DFT results

Compound; Space group; System; Functional; Remark; Defect formation energy [eV]
Sr₂Pd₄PAs₃; No. 115; neutral vacancy on the As sublattice (V_As) (4-fold site), 40-atom supercell, elemental reference states; PET-MAD-S 1.6 (machine-learned potential); -; 0.66
Sr₂TiTaO₆; No. 225; neutral vacancy on the Sr sublattice (V_Sr), 30-atom supercell, elemental reference states; SevenNet-0 (machine-learned potential); -; 2.37
In5Al3Sb8; Cm; neutral Sb vacancy (site 6 of 8), 48-atom cell, from the pure elements; MACE-MPA-0 (machine-learned potential); -; 1.40
Ba₂CoSi₂O₇; No. 15; neutral interstitial H atom (Hᵢ), 24-atom supercell, elemental reference states; DFT-PBEsol; -; 1.10
Hf₂ZrC₃; No. 164; neutral vacancy on the C sublattice (V_C) (site 3 of 4), 36-atom supercell, elemental reference states; PET-OMAD-S (machine-learned potential); -; 1.19
Ga₃PAs₂; No. 6; neutral native P interstitial (Pᵢ), 24-atom supercell, elemental reference states; DFT-r2SCAN; -; 3.59
SrAl₂Se₂Te₂; No. 66; neutral vacancy on the Sr sublattice (V_Sr), 28-atom supercell, elemental reference states; DFT (LDA); doubtful: it includes the strain energy of another functional's geometry; 6.28
LaOAt; -; neutral O vacancy in a sheet, 24-atom cell, from the pure elements; DFT-r2SCAN; -; 6.96
Ta3V3Rh2; R32; neutral Ta vacancy, 32-atom cell, from the pure elements; N12; doubtful: it includes the strain energy of another functional's geometry; 3.86
MnCr₂GeS₆; No. 146; neutral interstitial H atom (Hᵢ), 30-atom supercell, elemental reference states; DFT-r2SCAN; -; 0.40
KGeF₂Cl; No. 11; neutral native K interstitial (Kᵢ), 40-atom supercell, elemental reference states; DFT-PBEsol; -; 0.00
V₂CSi; No. 194; neutral vacancy on the Si sublattice (v_Si), 32-atom supercell, elemental reference states; PET-OMat-S (machine-learned potential); -; 1.83
Co₃Cu₃Al₈; No. 2; neutral vacancy on the Co sublattice (V_Co) (13-fold site), 28-atom supercell, elemental reference states; DFT-r2SCAN; -; 1.09
Fe₂GaAl; No. 225; neutral vacancy on the Fe sublattice (V_Fe), 32-atom supercell, elemental reference states; DFT-r2SCAN; doubtful; -1.01
Hf₄IrZn₃; No. 47; neutral antisite Zn on the Hf sublattice (Zn_Hf) (next to 8 Zn), 32-atom supercell, elemental reference states; r2SCAN+SOC; doubtful: it includes the strain energy of another functional's geometry; 0.58
InAlPAs; No. 115; neutral antisite As on the P sublattice (As_P), 32-atom supercell, elemental reference states; r2SCAN+D3(BJ)-ATM+SOC; -; 0.11
V₃CoNi₂Si₃; No. 156; neutral vacancy on the Ni sublattice (v_Ni) (next to 1 Si and 7 V), 36-atom supercell, elemental reference states; SevenNet-0 (machine-learned potential); -; 1.02
Rh₆CuAl₅; No. 12; neutral antisite Cu on the Rh sublattice (Cu_Rh) (next to 6 Al and 2 Cu), 36-atom supercell, elemental reference states; DFT-HSE06; doubtful: it includes the strain energy of another functional's geometry; 1.59
Sc₃InAl₄N₈; No. 8; neutral vacancy on the Al sublattice (V_Al) (site 2 of 4), 32-atom supercell, elemental reference states; r2SCAN+rVV10; doubtful: it includes the strain energy of another functional's geometry; 8.17
Ti5InBi2; C2/c; neutral Bi vacancy, 32-atom cell, from the pure elements; rMS-RPBEl; doubtful: it includes the strain energy of another functional's geometry; 1.93
Ti2Co2Cu2GaAl; P-4m2; neutral Ga-on-Cu antisite, 32-atom cell, from the pure elements; DFT-PBEsol; -; -0.03
Sn₄Ge₉Si₃; No. 1; neutral vacancy on the Si sublattice (V_Si) (next to 3 Ge and 1 Sn), 32-atom supercell, elemental reference states; SG4; doubtful: it includes the strain energy of another functional's geometry; 1.17
Rh₇Co₂; No. 162; neutral vacancy on the Co sublattice (V_Co), in the rhodium-rich limit, using a cell of 27 atoms; DFT-PBEsol; not the ground state; 2.21
MgCd₄SeTe₄; No. 8; neutral interstitial Kr atom (Krᵢ), 30-atom supercell, elemental reference states; PET-OMAD-S (machine-learned potential); -; 2.53